{"compound": "monoclinic PuRh2Na3S6", "space_group": "C2/m, No. 12", "method": "r²SCAN", "computed band gap [eV]": 0.2}
{"compound": "PuCl5F", "space_group": "Imm2", "method": "r2SCAN+rVV10", "μ_0M_s [T]": 0.20, "Fermi-level spin polarization [%]": 95}
{"compound": "NpCo2Ge2", "space_group": "I4/mmm", "method": "r²SCAN", "Np 6d orbital occupancy per atom": 2.6, "band center ε_6d − E_F of occupied Np states [eV]": -3.08, "Np 5f orbital occupancy per atom": 4.1, "band center ε_5f − E_F of occupied Np states [eV]": -0.97, "Co 3d orbital occupancy per atom": 7.9, "band center ε_3d − E_F of occupied Co states [eV]": -2.04}
{"compound": "orthorhombic InCu2Ba2", "space_group": "Cmmm, No. 65", "method": "r²SCAN", "intensity reflection coefficient at 450 nm [%]": 51, "intensity reflection coefficient at 550 nm [%]": 51, "intensity reflection coefficient at 633 nm [%]": 52, "intensity reflection coefficient at 650 nm [%]": 53}
{"compound": "Sr2CaBi2", "space_group": "P-3m1", "method": "r2SCAN+rVV10", "minimum Sr–Bi interatomic distance [Å]": 3.30, "minimum Ca–Bi interatomic distance [Å]": 3.52}
{"compound": "orthorhombic Ga2Cr3V3", "space_group": "Pmm2, No. 25", "method": "r²SCAN", "average volume per atom [A^3/atom]": 13}
{"compound": "Zr3Pt2CuAl3", "space_group": "P-62m", "method": "r²SCAN", "average net Bader charge per Zr atom [e]": 1.68, "average net Bader charge per Pt atom [e]": -2.97, "average net Bader charge per Cu atom [e]": -2.76, "average net Bader charge per Al atom [e]": 1.22}
{"compound": "triclinic Ta2CuF12", "space_group": "P-1, No. 2", "method": "r2SCAN+rVV10 shifted to the HSE06 gap", "index of refraction at 589 nm for light polarized 30° from the c-axis": 1.50, "589 nm refractive index along an indicatrix axis inclined at 4° to b": 1.52, "refractive index for 589 nm light polarised at an angle of 31° to the a-axis": 1.53}
{"compound": "monoclinic CoBe2BaF8", "space_group": "C2/m, No. 12", "method": "r2SCAN+U", "minimum Be–F interatomic distance [Å]": 1.51, "minimum Co–F interatomic distance [Å]": 1.97, "minimum Ba–F interatomic distance [Å]": 2.65}
{"compound": "alpha-Rb2Al2O7B2", "method": "r²SCAN", "Rb 4p orbital occupancy per atom": 6.0, "centroid of the occupied Rb 4p PDOS (E_VBM = 0) [eV]": -8.88, "Al 3p orbital occupancy per atom": 0.7, "centroid of the occupied Al 3p PDOS (E_VBM = 0) [eV]": -3.61, "B 2p orbital occupancy per atom": 1.1, "centroid of the occupied B 2p PDOS (E_VBM = 0) [eV]": -4.28}
{"compound": "hexagonal AuMg2", "space_group": "P-62m, No. 189", "method": "r²SCAN", "shear modulus of elasticity [GPa]": 22.6, "E [GPa]": 60.9, "ν": 0.35, "ρ [g/cm3]": 6.98, "bulk modulus [GPa]": 64.8, "universal anisotropy": 4.8}
{"compound": "monoclinic Pd3Co2La8", "space_group": "C2/m, No. 12", "method": "r²SCAN", "average volume per atom [A^3/atom]": 31}
{"compound": "tetragonal Ga9InY2", "space_group": "P4/mmm, No. 123", "method": "r²SCAN", "unscreened plasma energy of the conduction electrons [eV]": 5.91, "lowest of the three principal unscreened plasma energies [eV]": 5.28, "first (lowest) plasmon energy [eV]": 13.72, "LSPR quality factor −ε′/ε″ (λ = 633 nm)": 1.1, "percentage of solar radiation absorbed by an opaque slab [%]": 19, "luminous transmittance of a 10 nm thick film [%]": 11}
{"compound": "triclinic DyPSeS3", "space_group": "P-1, No. 2", "method": "HSE06", "remark": "4f levels left out", "computed band gap [eV]": 2.7}
{"compound": "monoclinic Co5KS8", "space_group": "C2/m, No. 12", "method": "r²SCAN", "ratio of bulk modulus to shear modulus": 1.83, "longitudinal sound velocity [km s⁻¹]": 5.79, "shear wave velocity [km s⁻¹]": 3.25, "Debye-averaged speed of sound [km s⁻¹]": 3.62, "Debye temperature [K]": 426, "κ_min [W/mK]": 1.1}
{"compound": "tetragonal RhCoBa2O6", "space_group": "I4/mmm, No. 139", "method": "r2SCAN+U", "average net Bader charge per Ba atom [e]": 1.60, "average net Bader charge per Co atom [e]": 1.68, "average net Bader charge per Rh atom [e]": 1.79, "average net Bader charge per O atom [e]": -1.11}
{"compound": "cubic Ga3Se4", "space_group": "P-43m, No. 215", "method": "r2SCAN+rVV10", "stiffness coefficient c11 [GPa]": 34.0, "stiffness coefficient c12 [GPa]": 32.8, "stiffness coefficient c44 [GPa]": 0.1}
{"compound": "monoclinic Ga2CuSe3Br", "space_group": "Cm, No. 8", "method": "r2SCAN+rVV10", "electron effective mass m_e* along the b direction [m_0]": 0.16, "electron mass 15° off the c-axis [m_0]": 0.23, "effective electron mass at 15° to the a* axis [m_0]": 0.27}
{"compound": "Ti4ZnC2As", "space_group": "P-6m2", "method": "r²SCAN", "As 4s orbital occupancy per atom": 1.6, "band center ε_4s − E_F of occupied As states [eV]": -11.46, "As 4p orbital occupancy per atom": 3.7, "band center ε_4p − E_F of occupied As states [eV]": -3.67}
{"compound": "monoclinic Tl2CsIF2", "space_group": "P2_1/m, No. 11", "method": "r2SCAN+rVV10", "average volume per atom [A^3/atom]": 30}
{"compound": "ScMgHf2", "space_group": "P4mm", "method": "r²SCAN", "average net Bader charge per Sc atom [e]": 0.96, "average net Bader charge per Mg atom [e]": 0.42, "average net Bader charge per Hf atom [e]": -0.69}
{"compound": "monoclinic La4GeTeSe2", "space_group": "P2/m, No. 10", "method": "HSE06", "computed E_g (with SOC) [eV]": 0.00}
{"compound": "La4SiPSe2", "space_group": "P2/m", "method": "r2SCAN+rVV10", "(ρλ)_max (worst transport axis) [×10⁻¹⁶ Ω m²]": 31.5}
{"compound": "monoclinic C10H12Cl2CuO6", "space_group": "C2/c, No. 15", "method": "r2SCAN+rVV10", "Cu 3d orbital occupancy per atom": 9.2, "centroid of the occupied Cu 3d PDOS (E_VBM = 0) [eV]": -2.50, "H 1s orbital occupancy per atom": 0.6, "centroid of the occupied H 1s PDOS (E_VBM = 0) [eV]": -5.30, "C 2p orbital occupancy per atom": 2.5, "centroid of the occupied C 2p PDOS (E_VBM = 0) [eV]": -5.58}